When CdAl2Se2Te2 [Ama2] (C2 atomic arrangement with 50% mixed pairs) is calculated with PW91, the computed band gap is 0.63 eV.

We ran DFT-PBEsol on a nanosheet of BiSb3SeTe5 and found that its computed band gap is 0.73 eV.

When lithium silver chloride (LiAgCl2) [Pmn2_1] is calculated with DFT-PBEsol, the computed band gap is 2.24 eV.

When InSbSeTe2 [R3m] is calculated with PET-OMat-S+D3(BJ) (machine-learned potential), the minimum optical phonon frequency ω_min at the Γ point (imaginary modes negative) is 45.89 cm^-1.

When Hg4S2SeTe [P3m1] (P3m1 order with 20% unlike pairs) is calculated with DFT-PBE (remark: doubtful: it includes the strain energy of another functional's geometry), the heat of formation is -0.16 eV/atom.

When MoSTe [R3m] is calculated with DFT (r2SCAN), the V/N is 22.2 Å³ per atom.

We ran PW91 on B3 aluminum antimonide (+3% biaxial (001) strain at constant perpendicular cell length) and found that its m_h* (harmonic average over directions) is 0.133 mₑ. In experiments on unstrained AlSb (zincblende, F-43m), the hole mass is 0.4 m_e (300 K).

We ran MEAM (force field) on intermetallic Mn3Fe5 [Cmm2] (at a pressure of 3 GPa) and found that its V/N is 11.7 Å³ per atom.

When gallium aluminum antimonide (GaAl4Sb5) [Cm] (biaxial ε_∥ = +2.4%, (100) plane) is calculated with DFT (LDA), the m_h* (harmonic average over directions) is 0.089 mₑ.

We ran DFT-PBEsol on manganese cobalt sulfide (MnCoS2) [R-3m] (-1% axial strain in the [0001] direction) and found that its cell parameter a is 3.431 Å, its c-axis length is 15.82 Å, its D_calc is 5.499 g/cm³, its ⟨d_NN⟩ is 2.346 Å, its shortest center-to-vertex distance in the S coordination polyhedron is 2.309 Å and its longest S–neighbour distance in the first coordination sphere is 2.454 Å.

We ran DFT (r2SCAN) on silver yttrium selenide (AgYSe2) [P3m1] (remark: doubtful) and found that its electron effective mass is 0.91 mₑ.

We ran HSEsol on Cd2Zn3Se4Te [Imm2] (biaxial ε_∥ = +3%, (001) plane) and found that its computed band gap is 1.32 eV.

We ran GW (G₀W₀@PBE) on h-boron nitride [P6_3/mmc] (+2% biaxial (0001) strain at constant perpendicular cell length) and found that its computed band gap is 4.83 eV. In experiments on unstrained BN (hexagonal, P63/mmc), the band gap is 6.0 eV (direct).

When TaHfS3Te [P3m1] (at a pressure of 0.5 GPa) is calculated with DFT (LDA), the density of electronic states g(E) within roughly 0.2 eV on either side of the Fermi level is 0.539 states/eV per atom.

We ran DFT-PBEsol on barium zirconium titanium oxide (Ba2ZrTiO6) [P4/mmm] and found that its D_calc is 6.195 g/cm³, its ⟨d_NN⟩ is 2.171 Å, its cell parameter a is 4.100 Å, its c-axis length is 8.129 Å and its average Zr-site bond length (6 nearest neighbors) is 2.076 Å.

We ran PBE+D3(BJ) on silver titanium selenide (AgTi3Se6) [P-3m1] and found that its heat of formation is -0.96 eV/atom.